Simulation summary

hexagonal tungsten carbide WC (P6̄m2) (WC prototype, uniaxial deformation normal to the (101̄0) plane, zero transverse strain) was studied in r2SCAN, where its longitudinal modulus (at small strain) equals 737 GPa. Within r2SCAN, hexagonal zinc oxide ZnO (P6₃mc) (hexagonal wurtzite, one-dimensional strain perpendicular to (101̄0), lateral cell dimensions kept constant) is found to have a longitudinal modulus (at small strain) of 212 GPa.